Computed values

According to HSE06+D3(BJ), a sheet of Ta2ReS5Se in Cm (2 layers) has a D(E) averaged from about 0.2 eV below to about 0.2 eV above EF of 0.309 states/eV per atom.
At the r²SCAN-L level, InPt₅(010) in No. 12 (8.5 Å thick film) shows a workfunction of 5.15 eV.